Simulation summary

- amorphous Si3N4 surface terminated with 4.3 NH2 and 4.3 NH per nm², etch step (*N)2(*NH)Si(NH2) + HF(g) + H2O(g) → (*N)(*NH)SiF(NH2) + *NH + H2O(g) (HF breaking the Si-N back bond (to *N), with H2O as the proton's relay), four-coordinate Si site, Si-N = 1.71/1.71/1.81/1.85 Å in the initial state, 1.81 Å bond dissociates, 1.16 nm² periodic cell: HSE06-D3(BJ)//r²SCAN+rVV10 (remark: one patch of a glass that a learned potential made; one site of one small amorphous model; the surface is metastable, as it has a lower form) theoretical energy gap Eg of the thin slab with its surface states prior to the reaction 4.34 eV, highest occupied orbital energy of the initial slab on the absolute vacuum scale -5.17 eV, pre-reaction lowest unoccupied energy level of the slab with respect to vacuum -0.83 eV
- Ge(111) with a monolayer of H (one on each outermost Ge atom), etch step (*Ge)SiH2(OH) + HF(g) → *GeH + SiH2F(OH)(g) (HF breaking the last Si-Ge back bond), 1.25 nm² surface cell: HSE06-D3(BJ)//r²SCAN+rVV10 (remark: its k-points omit Γ, so the gap may be too wide) theoretical energy gap Eg of the thin slab with its surface states prior to the reaction 1.82 eV, highest occupied orbital energy of the initial slab on the absolute vacuum scale -5.03 eV, pre-reaction lowest unoccupied energy level of the slab with respect to vacuum -3.21 eV, theoretical E_gap (thin slab, incl. surface states, TS) 1.83 eV, theoretical thin-slab E_gap incl. surface states after reaction and desorption of any volatile product 1.82 eV, E_HOMO − E_vac of the slab (after the step, any gaseous product desorbed) -4.87 eV
- α-cristobalite SiO2(101) with 4.9 NH2 per nm², reaction N-H* + GaMe3 → N-GaMe2* + CH4 (first ligand exchange), 1.63 nm² cell: HSE06-D3(BJ)//r²SCAN+rVV10 (remark: the surface is metastable, as it has a lower form) theoretical initial band gap Eg of the thin slab with its surface states 6.06 eV, top of the slab's occupied states referenced to vacuum before the step -6.69 eV, lowest unoccupied energy level of the starting slab with respect to vacuum -0.64 eV, theoretical energy gap of the thin slab including surface states at the reaction's saddle point 5.14 eV, theoretical energy gap of the reacted thin slab including surface states once any gaseous product has left 5.77 eV, E_HOMO − E_vac of the slab after the reaction step with any gaseous product removed -6.57 eV